Computed values

r2SCAN gives a nearest-neighbor Ta(Sn)–N(O) pair in rutile SnO2 (charge 0, atom: Sn with 1 N at 2.06 Å and 5 O at 2.06 to 2.09 Å, 2.1 Å from the defect) a ground-state partial charge on tin from Bader analysis of 2.52 e and a change in Sn Bader charge relative to the perfect crystal of -0.06 e.
r2SCAN gives a nearest-neighbor Sn(Si)–C(Si) pair in quartz (SiO2) in No. 154 (charge 0, atom: Sn with 4 O at 1.92 to 1.95 Å, part of the defect) a ground-state partial charge on tin from Bader analysis of 2.53 e.